DFT results

r²SCAN+rVV10 gives polar orthorhombic (Pca21) ZrO2 with Ce on 6.25% of the cation sites ((111) thin film under -2% epitaxial strain, equal biaxial, one Zr30Ce2O64 SQS supercell, single-domain, Cartesian 1 along the longest lattice vector of the polar cell, 3 along +P with fluorite as the zero of polarization) (remark: not checked against measurements) a piezoelectric stress coefficient e33 of -2.30 C m⁻², a piezoelectric stress coefficient e31 of -1.26 C m⁻², a piezoelectric stress coefficient e32 of -2.07 C m⁻², a piezoelectric stress coefficient e15 of -0.12 C m⁻² and a piezoelectric stress coefficient e24 of 0.78 C m⁻². PBEsol gives polar orthorhombic (Pca21) ZrO2 (coherently strained (101) film, +1% biaxial, single ferroelectric domain, 1-axis long, 3-axis parallel to the fluorite-referenced polarization) (remark: not checked against measurements) a piezoelectric stress coefficient e33 of -1.50 C m⁻², a piezoelectric stress coefficient e31 of -1.81 C m⁻², a piezoelectric stress coefficient e32 of -1.73 C m⁻², a piezoelectric stress coefficient e15 of -0.29 C m⁻² and a piezoelectric stress coefficient e24 of 0.81 C m⁻². HSE06 predicts that Hf0.5Zr0.5O2 (polar orthorhombic Pca2₁) doped with Tb on 12.5% of the cation sublattice and charge-balanced by vacancies on 3.12% of O sites (no applied stress, random alloy modelled by one Hf14Zr14Tb4O62 SQS, single-domain, axis convention: 1 the longest axis, 3 parallel to P on the fluorite-referenced branch) (remark: not checked against measurements; functionals disagree widely) has a piezoelectric stress coefficient e33 of -0.54 C m⁻². r2SCAN gives wz-GaN ((0001) film, +2% biaxial strain, single-domain) (remark: not checked against measurements) a piezoelectric stress coefficient e33 of 0.96 C m⁻², a piezoelectric stress coefficient e31 of -0.21 C m⁻², a piezoelectric stress coefficient e15 of -0.18 C m⁻² and a clamped-film piezoelectric coefficient e31,f of -0.44 C m⁻². r2SCAN gives Pca21-phase ZrO2 with Ce on 12.5% of cation sites, the Ce dopants taking adjacent cation planes normal to the polar phase's c axis in succession (unstressed Zr28Ce4O64 supercell, single-domain, long axis labelled 1, positive 3 along the polarization relative to the fluorite parent phase) (remark: not checked against measurements) a piezoelectric stress coefficient e33 of -1.58 C m⁻², a piezoelectric stress coefficient e31 of -1.76 C m⁻², a piezoelectric stress coefficient e32 of -2.04 C m⁻², a piezoelectric stress coefficient e15 of -0.20 C m⁻² and a piezoelectric stress coefficient e24 of 0.71 C m⁻². r²SCAN+rVV10 gives wurtzite ZnO doped with 25% Ca on the cation sites ((0001)-oriented film at -1% biaxial strain, single Zn36Ca12O48 special quasirandom structure, monodomain) (remark: not checked against measurements) a piezoelectric stress coefficient e33 of 1.68 C m⁻², a piezoelectric stress coefficient e31 of -0.68 C m⁻², a piezoelectric stress coefficient e15 of -0.51 C m⁻² and a clamped-film piezoelectric coefficient e31,f of -1.88 C m⁻². r2SCAN gives polar orthorhombic (Pca21) Hf0.5Zr0.5O2 with C on 3.12% of the cation sites (stress-free, one quasi-random Zr16Hf15CO64 cell, single domain, axis 1 the long one and 3 along the polarization as counted from fluorite) (remark: not checked against measurements) a piezoelectric stress coefficient e33 of -1.04 C m⁻², a piezoelectric stress coefficient e31 of -1.70 C m⁻², a piezoelectric stress coefficient e32 of -1.44 C m⁻², a piezoelectric stress coefficient e15 of -0.29 C m⁻² and a piezoelectric stress coefficient e24 of 0.54 C m⁻². r²SCAN+rVV10 gives AlN (wurtzite), Mg content 8.33% and Hf content 8.33% of cation sites ((0001)-oriented film at -2% biaxial strain, single Al40Mg4Hf4N48 special quasirandom structure, monodomain) (remark: not checked against measurements) a piezoelectric stress coefficient e33 of 1.48 C m⁻², a piezoelectric stress coefficient e31 of -0.76 C m⁻², a piezoelectric stress coefficient e15 of -0.46 C m⁻² and a clamped-film piezoelectric coefficient e31,f of -1.25 C m⁻². r2SCAN predicts that ZrO2 (polar orthorhombic Pca2₁) doped with Ca on 3.12% of the cation sublattice and charge-balanced by vacancies on 1.56% of O sites ((111) thin film under +1% epitaxial strain, equal biaxial, one Zr31CaO63 SQS supercell, single-domain, Cartesian 1 along the longest lattice vector of the polar cell, 3 along +P with fluorite as the zero of polarization) (remark: not checked against measurements) has a piezoelectric stress coefficient e33 of -1.19 C m⁻², a piezoelectric stress coefficient e31 of -1.93 C m⁻², a piezoelectric stress coefficient e32 of -1.86 C m⁻², a piezoelectric stress coefficient e15 of -0.32 C m⁻² and a piezoelectric stress coefficient e24 of 0.69 C m⁻². HSE06 gives ZrO2 (polar orthorhombic Pca2₁) doped with Gd on 12.5% of the cation sublattice and charge-balanced by vacancies on 3.12% of O sites (no applied stress, random alloy modelled by one Zr28Gd4O62 SQS, single-domain, axis convention: 1 the longest axis, 3 parallel to P on the fluorite-referenced branch) (remark: not checked against measurements; a more distorted form of the stress-free polar phase is lower) a piezoelectric stress coefficient e33 of -0.80 C m⁻², a piezoelectric stress coefficient e31 of -0.72 C m⁻², a piezoelectric stress coefficient e32 of -1.05 C m⁻², a piezoelectric stress coefficient e15 of -0.05 C m⁻² and a piezoelectric stress coefficient e24 of 0.73 C m⁻². LDA gives Gd- and F-doped o-Hf0.5Zr0.5O2 (Pca2₁), Gd on 6.25% of cation sites and F on 3.12% of anion sites (no applied stress, random alloy modelled by one Hf15Zr15Gd2O62F2 SQS, single-domain, axis convention: 1 the longest axis, 3 parallel to P on the fluorite-referenced branch) (remark: not checked against measurements) a piezoelectric stress coefficient e33 of -1.58 C m⁻², a piezoelectric stress coefficient e31 of -1.16 C m⁻², a piezoelectric stress coefficient e32 of -1.49 C m⁻², a piezoelectric stress coefficient e15 of -0.16 C m⁻² and a piezoelectric stress coefficient e24 of 0.74 C m⁻². r2SCAN predicts that polar orthorhombic (Pca21) HfO2 with Nb on 6.25% of the cation sites and N on 3.12% of the anion sites (stress-free, one quasi-random Hf30Nb2O62N2 cell, single domain, axis 1 the long one and 3 along the polarization as counted from fluorite) (remark: not checked against measurements) has a piezoelectric stress coefficient e33 of -1.30 C m⁻², a piezoelectric stress coefficient e31 of -2.26 C m⁻², a piezoelectric stress coefficient e32 of -1.70 C m⁻², a piezoelectric stress coefficient e15 of -0.40 C m⁻² and a piezoelectric stress coefficient e24 of 0.72 C m⁻².